[r2SCAN+rVV10 on rescaled rev-vdW-DF2 geometries] one zinc atom incorporated on the niobium sublattice of NbSi2 at 1.2 Å below the silicon-terminated (10-12) face (remark: the same calculation in rev-vdW-DF2 missed its lab check on pure metals): ΔE_sub (Zn from Zn(s), Nb to Nb(s)) = 2.09 eV, E_seg (vs. equivalent site 4.1 Å deep, negative when this site is preferred) = -1.83 eV
[r2SCAN+rVV10 on rescaled rev-vdW-DF2 geometries] Ru substituting for one Si atom at a depth of 4.4 Å in Si-terminated tetragonal MoSi2(112), Ru moves off-site on relaxation (remark: the same calculation in rev-vdW-DF2 missed its lab check on pure metals): ΔE_sub (Ru from Ru(s), Si to Si(s)) = 2.71 eV
[RPBE on rescaled rev-vdW-DF2 geometries] substitutional As on one Sc site 2.6 Å below the Sc-terminated ScSi(010) surface, axes c < a < b (remark: the same calculation in rev-vdW-DF2 missed its lab check on pure metals): ΔE_sub (As from AsH3(g) − 3/2 H2(g), Sc to Sc(s)) = 2.29 eV, E_seg (vs. equivalent site 4.8 Å deep, negative when this site is preferred) = -0.18 eV
[RPBE on rescaled rev-vdW-DF2 geometries] Sb_Cu in the outermost atomic layer of Cu(111) (remark: the same calculation in rev-vdW-DF2 missed its lab check on pure metals): ΔE_sub (Sb from SbH3(g) − 3/2 H2(g), Cu to Cu(s)) = -1.89 eV, E_seg (vs. equivalent site 4.1 Å deep, negative when this site is preferred) = -1.50 eV
[PBEsol on r2SCAN geometries] substitutional W on the Ru site in amorphous Ru50Zr50, unweighted average over sites (remark: not checked against measurements; a learned potential made the glass): formation energy of the substitutional atom, bulk W and Ru references = 1.25 eV
[r2SCAN+rVV10 on rescaled rev-vdW-DF2 geometries] W_Ru substitutional defect in the outermost plane of the stepped Ru(10-15) facet (remark: the same calculation in rev-vdW-DF2 missed its lab check on pure metals): ΔE_sub (W from W(s), Ru to Ru(s)) = 0.06 eV, E_seg (vs. equivalent site 3.9 Å deep, negative when this site is preferred) = 0.37 eV
[BEEF-vdW on rescaled rev-vdW-DF2 geometries] B_Ir in Ir(111) (site depth 2.2 Å), B moves off-site on relaxation (remark: the same calculation in rev-vdW-DF2 missed its lab check on pure metals): ΔE_sub (B from BH3(g) − 3/2 H2(g), Ir to Ir(s)) = 0.03 eV, E_seg (vs. equivalent site 4.4 Å deep, negative when this site is preferred) = -0.75 eV
[r2SCAN+rVV10 on rescaled rev-vdW-DF2 geometries] substitutional C on one Si site 6.1 Å below the Si-terminated CoSi2(111) surface (remark: the same calculation in rev-vdW-DF2 missed its lab check on pure metals; the thin clean slab is slightly more stable with its upper planes slid; a whole plane shifted sideways, so it may depend on the slab's size): ΔE for host + CH4(g) → host with C in place of one Si + 2 H2(g) + Si(s) = 4.51 eV
[PBEsol on r2SCAN geometries] substitutional Rh on the Ti site in amorphous TiN, unweighted average over sites (remark: not checked against measurements; a learned potential made the glass): formation energy of the substitutional atom, bulk Rh and Ti references = 3.10 eV
[r2SCAN+rVV10 on rescaled rev-vdW-DF2 geometries] Cl in place of one Al atom 2.2 Å below the Al/Rh-terminated RhAl(110) surface (remark: the same calculation in rev-vdW-DF2 missed its lab check on pure metals): E_sub (Cl from HCl(g) − ½H2(g), Al to Al(s)) = 5.95 eV, E_seg (vs. equivalent site 4.3 Å deep, negative when this site is preferred) = -0.69 eV
[RPBE on rescaled rev-vdW-DF2 geometries] C_Rh in Rh(111) (site depth 4.3 Å), C moves off-site on relaxation (remark: the same calculation in rev-vdW-DF2 missed its lab check on pure metals): ΔE for host + CH4(g) → host with C in place of one Rh + 2 H2(g) + Rh(s) = 3.73 eV
[RPBE on rescaled rev-vdW-DF2 geometries] Mo in place of one Si atom in the top plane of the Si-terminated C49-TiSi2(021) surface, axes a < c < b (remark: the same calculation in rev-vdW-DF2 missed its lab check on pure metals; the real surface would probably be partly covered by its own adatoms; metastable, as the impurity lies lower away from the site): ΔE_sub (Mo from Mo(s), Si to Si(s)) = 1.86 eV, E_seg (vs. equivalent site 5.4 Å deep, negative when this site is preferred) = 0.44 eV
[r2SCAN+rVV10 on rescaled rev-vdW-DF2 geometries] substitutional Ru on one Si site 1.5 Å below the Si-terminated IrSi(011) surface, b < a < c setting (remark: the same calculation in rev-vdW-DF2 missed its lab check on pure metals; a whole plane shifted sideways, so it may depend on the slab's size): ΔE_sub (Ru from Ru(s), Si to Si(s)) = 2.94 eV
[rev-vdW-DF2] Ta in place of one Co atom 3.0 Å below the Co/Si-terminated CoSi(100) surface (remark: this method missed its lab check on pure metals; the clean slab may be magnetic): ΔE for host + Ta(s) → host with Ta replacing one Co + Co(s, ferromagnetic) = 2.06 eV
[RPBE on rescaled rev-vdW-DF2 geometries] substitutional Ni on one Al site 4.0 Å below the Al-terminated Al3Ti(110) surface, Ni moves off-site on relaxation (remark: the same calculation in rev-vdW-DF2 missed its lab check on pure metals): substitution energy relative to bulk Al and ferromagnetic bulk Ni = 0.86 eV
[BEEF-vdW on rescaled rev-vdW-DF2 geometries] one phosphorus atom incorporated on the tantalum sublattice of TaSi2 at 0.8 Å below the silicon-terminated (10-12) face, P moves off-site on relaxation (remark: the same calculation in rev-vdW-DF2 missed its lab check on pure metals): ΔE_sub (P from PH3(g) − 3/2 H2(g), Ta to Ta(s)) = 1.59 eV
[r2SCAN+rVV10 on rescaled rev-vdW-DF2 geometries] Ga in place of one Mo atom in the top plane of the Mo(100) surface (remark: the same calculation in rev-vdW-DF2 missed its lab check on pure metals): ΔE_sub (Ga from GaH3(g) − 3/2 H2(g), Mo to Mo(s)) = -3.23 eV
[rev-vdW-DF2] Sb filling a single Rh vacancy 0.5 Å beneath the MnP-type RhSi(011) surface with Si termination, off-site relaxation of Sb, indices for a cell with b < a < c (remark: this method missed its lab check on pure metals; metastable, as the impurity lies lower away from the site): ΔE_sub (Sb from SbH3(g) − 3/2 H2(g), Rh to Rh(s)) = -0.20 eV
[BEEF-vdW on rescaled rev-vdW-DF2 geometries] C substituting for one W atom at a depth of 3.1 Å in Si-terminated tetragonal WSi2(112), C moves off-site on relaxation (remark: the same calculation in rev-vdW-DF2 missed its lab check on pure metals; a host atom moved far off its site; metastable, as a structure with a displaced host atom lies lower): ΔE for host + CH4(g) → host with C in place of one W + 2 H2(g) + W(s) = 5.55 eV
[BEEF-vdW on rescaled rev-vdW-DF2 geometries] substitutional Ta on one Si site 3.2 Å below the Si-terminated Mo3Si(110) surface (remark: the same calculation in rev-vdW-DF2 missed its lab check on pure metals): ΔE_sub (Ta from Ta(s), Si to Si(s)) = 1.71 eV
[DFT (r2SCAN)] substitutional Ru on the Ta site in amorphous Ta4N5, unweighted average over sites (remark: not checked against measurements; a learned potential made the glass): formation energy of the substitutional atom, bulk Ru and Ta references = 2.09 eV
[BEEF-vdW on rescaled rev-vdW-DF2 geometries] F in place of one Ru atom 4.2 Å below the Ru/Si-terminated CsCl-type RuSi(110) surface, F relaxes off the site (remark: the same calculation in rev-vdW-DF2 missed its lab check on pure metals): E_sub (F from HF(g) − ½H2(g), Ru to Ru(s)) = 4.30 eV
[r2SCAN+rVV10 on rescaled rev-vdW-DF2 geometries] substitutional Ru on the Ni site 3.8 Å below the Ni-terminated δ-Ni2Si(100) surface, b < a < c setting (remark: the same calculation in rev-vdW-DF2 missed its lab check on pure metals; the clean slab may be magnetic): ΔE for host + Ru(s) → host with Ru replacing one Ni + Ni(s, ferromagnetic) = 0.45 eV
[BEEF-vdW on rescaled rev-vdW-DF2 geometries] substitutional W at the Si site 4.9 Å below the Ni/Si-terminated NiSi(111) surface, b < a < c setting (remark: the same calculation in rev-vdW-DF2 missed its lab check on pure metals): ΔE_sub (W from W(s), Si to Si(s)) = 2.84 eV